Computed values

Compound & System & Method & Remark & E$_{a}$ of the reverse step, with the products adsorbed apart as the reference [eV] \\
\hline
the reaction Si2H6* + F* → SiH3SiH2* + HF* on Ru(0001) precovered with 11.8 F per nm² & 1.02 nm² cell & optB88-vdW//rev-vdW-DF2 & the same calculation in rev-vdW-DF2 missed its lab check on clean surfaces' barriers; an adsorbed state may be short-lived; only an estimate, as no saddle converged & 2.06 \\